Compound, Symmetry, Theory, θD^el [K]
AlInLi2Te4, "I-4, #82", DFT-PBEsol, 169.1
VZr3C4, "Cmmm, #65", DFT-PBEsol, 749.5
TiNa2O3, "Imm2, #44", DFT-PBEsol, 524.2
Sn2Pb2Se3Te, "Cm, #8", MACE-MPA-0 (machine-learned potential), 148.6
HgYO6I, "P312, #149", DFT-PBEsol, 355.2
AlCuPt2, "P4/mmm, #123", DFT (r2SCAN), 350.0
LiZnPSe4, I-4, DFT-PBEsol, 194.1
La3Ag, P4/mmm, DFT-PBEsol, 167.2
Al4PAs3, "Pmm2, #25", GFN1-xTB (tight binding), 353.0
In4AlAs2Bi3, "Imm2, #44", DFT-PBEsol, 175.2
PtPd2Ta, "P4/mmm, #123", DFT-PBEsol, 277.3
WMoAgLaO8, "I-4, #82", DFT-PBEsol, 259.9
Zn2MgGe3As6, "C2, #5", DFT-PBEsol, 291.2
Sn3Ge3SeSTe4, Cm, DFT (r2SCAN), 196.8
GaIn2PAs2, "Imm2, #44", PET-OMAD-S (machine-learned potential), 265.8
RhNaSe2, "P-3m1, #164", DFT-PBEsol, 277.7